orthorhombic TiTaNbMo3 intermetallic [No. 35] | DFT-LDA | density of states within about 0.2 eV of the Fermi level: 0.894 states/eV per atom
trigonal In2NP(11-20) [No. 156], film 9.7 angstroms in thickness | DFT-LDA | electron affinity: 5.02 eV
TiPtGe2 [Pmn21], (100) surface, 7.4 Å film | DFT (PBE) | density of states within about 0.2 eV of the Fermi level: 0.703 states/eV per atom
rhombohedral WS2, isolated sheet, 3-layer slab | PET-OMat-S+D3(BJ) (machine-learned potential) | cleavage energy: 0.54 J/m²